Task: estimate the GGA-PBEsol result for CdCa3O4 (space group No. 47) (remark: doubtful).
Answer: direction-averaged hole mass mh (harmonic mean) 1.028 m_0

Q: What does GAM give for Pt3Co (space group No. 221) (+3.6% shear strain between [110] and [001])?
A: The density of states within about 0.2 eV of the Fermi energy is 1.412 states/eV per atom, the mean carrier speed at the Fermi energy is 2.843 10⁵ m/s, the spin polarization near EF is -59.19 %, the largest local magnetic moment (spin contribution) is 2.179 μB, the E_strain is 8.969 meV/atom and the shear component of the stress tensor is 5.285 GPa.
Experiment gives unstrained Pt3Co (L1_2 ordered, Pm-3m) an ordered moment of 1.64 μB (for Co, bulk, chemically ordered, polarized neutron scattering).